orthorhombic NiPd2 (001) surface in Immm, 12.2 Å slab | GGA-PBEsol | surface energy: 2.1 J/m2
monoclinic AlCu4WTi2 (010) surface in P21/m, 8.4 Å slab | GGA-PBEsol | surface energy: 2.2 J/m2
rhombohedral Sn2Pd4YMg (11-20) surface in R-3m, 6.9 Å slab | r2SCAN+D3(BJ)-ATM (remark: doubtful: it includes the strain energy of another functional's geometry) | surface energy: 1.3 J/m2
monoclinic Sn3InLa3 (100) surface in C2/m, 11.4 Å slab | GGA-PBEsol | surface energy: 0.8 J/m2
SrCu3Si2 in P63/mmc, (10-10) surface, 7.0 Å film | r2SCAN meta-GGA | surface energy: 1.4 J/m2
HfRuSi in Pnma, (100) surface, 15.9 Å film | WC (remark: doubtful: it includes the strain energy of another functional's geometry) | surface energy: 2.8 J/m2
tetragonal Ga2NiRhLa (100) surface in P4/nmm, 8.5 Å slab | HISS (remark: doubtful: it includes the strain energy of another functional's geometry) | surface energy: 1.5 J/m2
monoclinic Al3GaInSb5 (010) surface in Cm, 8.8 Å slab | GGA-PBEsol | surface energy: 0.6 J/m2
Mg2Y3Au3In in Amm2, (010) surface, 19.5 Å film | GGA-PBEsol | surface energy: 1.4 J/m2
Hg2Zn3Se3Te2 in R3m, (11-20) surface, 6.3 Å film | GGA-PBEsol | surface energy: 0.2 J/m2
hexagonal Al2Ir (10-10) surface in P-62m, 18.4 Å slab | r2SCAN meta-GGA | surface energy: 2.0 J/m2
rhombohedral Al3Pt4Sc (11-20) surface in R-3m, 6.4 Å slab | HSE12s (remark: doubtful: it includes the strain energy of another functional's geometry) | surface energy: 1.6 J/m2
tetragonal TaHf2Si2 (100) surface in P4/mbm, 6.8 Å slab | r2SCAN meta-GGA | surface energy: 2.8 J/m2
La3Pd6Zn2Al in P-3m1, (10-10) surface, 9.8 Å film | HSEsol (remark: doubtful: it includes the strain energy of another functional's geometry) | surface energy: 1.2 J/m2
SrCu2Sn in R-3m, (11-20) surface, 8.9 Å film | r2SCAN-L (remark: doubtful: it includes the strain energy of another functional's geometry) | surface energy: 0.8 J/m2
tetragonal Pt2Fe (001) surface in I41/amd, 11.5 Å slab | DFT-LDA (remark: doubtful: it includes the strain energy of another functional's geometry) | surface energy: 3.1 J/m2
tetragonal Sc2MgGe2 (100) surface in P4/mbm, 13.9 Å slab | GGA-PBEsol | surface energy: 1.5 J/m2
trigonal NbHg2F6 (10-10) surface in P-31m, 17.3 Å slab | BEEF-vdW (remark: doubtful: it includes the strain energy of another functional's geometry) | surface energy: 0.1 J/m2
orthorhombic WTa2Ge6 (001) surface in C222, 20.1 Å slab | r2SCAN meta-GGA | surface energy: 1.6 J/m2
YbCdSn in P-62m, (10-10) surface, 19.4 Å film | GGA-PBEsol | surface energy: 1.0 J/m2
Sc3Pd2In3 in P-62m, (10-10) surface, 6.4 Å film | r2SCAN+rVV10+SOC (remark: doubtful: it includes the strain energy of another functional's geometry) | surface energy: 1.7 J/m2
YNi2Al2 in I4/mmm, (100) surface, 4.0 Å film | PET-OMat-S (machine-learned potential) | surface energy: 1.3 J/m2
tetragonal RuTa5 (110) surface in P4/mmm, 4.5 Å slab | r2SCAN+SOC (remark: doubtful: it includes the strain energy of another functional's geometry) | surface energy: 2.8 J/m2
SrYZn2Ga2 in P-3m1, (11-20) surface, 4.4 Å film | HISS (remark: doubtful: it includes the strain energy of another functional's geometry) | surface energy: 1.1 J/m2
orthorhombic La2Mg (001) surface in Cmcm, 11.4 Å slab | GGA-PBEsol (remark: doubtful: the cells may differ in a second way, such as a distortion that only some of them made, so their differences needn't come from the stated change) | surface energy: 0.8 J/m2
orthorhombic Cs2Se (caesium selenide) in Fdd2, (010) face, 9.6 Å slab | DFT-LDA (remark: doubtful: it includes the strain energy of another functional's geometry) | surface energy: 0.1 J/m2
SrPtGa3 in I4mm, (100) surface, 6.5 Å film | PET-OMat-S (machine-learned potential) | surface energy: 0.7 J/m2
cubic InCuRhNb (110) surface in F-43m, 11.1 Å slab | HISS (remark: doubtful: it includes the strain energy of another functional's geometry) | surface energy: 2.0 J/m2
Mg2Ga in P63/mmc, (10-11) surface, 10.6 Å film | PET-MAD-S 1.6 (machine-learned potential) | surface energy: 0.6 J/m2
cubic AlCoRuTi (110) surface in F-43m, 8.3 Å slab | r2SCAN meta-GGA | surface energy: 2.8 J/m2
B1 tantalum monocarbide (001) surface, 8.9 Å slab | DFT-LDA (remark: doubtful: it includes the strain energy of another functional's geometry) | surface energy: 2.0 J/m2; vs experiment: TaC (phase not stated): mean surface energy 1.29 J/m² (1373 K)
trigonal Sn2AgAuCo (11-20) surface in P3m1, 4.3 Å slab | HSE06 hybrid DFT (remark: doubtful: it includes the strain energy of another functional's geometry) | surface energy: 0.3 J/m2